Computed values

[optB86b-vdW] rhombohedral Pb₃MgI₈ (R3̄m): volume = 40.0 Å³ per atom
[r2SCAN+rVV10] tetragonal KCu₂S₂ (I4/mmm): calculated band gap = 0.00 eV
[r2SCAN meta-GGA] trigonal MgBe₂As₂ (P3̄m1): calculated Kane energy of the transition across the least direct gap = 0.00 eV
[r2SCAN+rVV10] trigonal Ba₂TiWS₆ (P3̄m1): formation energy = -1.68 eV per atom
[HSE06 hybrid DFT] antiperovskite Mg3AsN (Pm-3m) (remark: without LO-TO splitting): highest zone-center phonon frequency = 558 cm⁻¹
[r2SCAN, for the best-conducting or the mean polarisation] hexagonal CaNi₂Si (P6₃/mmc): energy of the lowest plasmon for the best-conducting or the mean polarisation = 4.29 eV
[r2SCAN meta-GGA] cubic Ba₂SnSbO₆ (Fm3̄m): density = 6.90 g/cm³, energy above competing phases = 57 meV/atom, cohesive energy = 5.00 eV/atom, states at Fermi level = 0.08 per eV per atom
[r2SCAN meta-GGA] trigonal Th₂PON (P3m1): density = 9.01 g/cm³, energy above competing phases = -18 meV/atom, cohesive energy = 7.15 eV/atom
[r2SCAN meta-GGA] hexagonal TcRh₂ (P6₃/mmc): net magnetic moment = 0.00 μB per atom
[r2SCAN+D4] Zr2Se3 (R3m): density = 5.92 g/cm³, energy above competing phases = 114 meV/atom, states at Fermi level = 0.33 per eV per atom
[r2SCAN meta-GGA] triclinic ordered Mg₀.₅Cd₀.₅CO₃ (P1̄): calculated least direct gap = 4.66 eV
[r2SCAN meta-GGA] trigonal SrZn₂As₂ (P3̄m1), temperature: 300, grain: 50: share of the lattice thermal conductivity in r2SCAN at 300 K that is left in grains of 50 nm = 55 %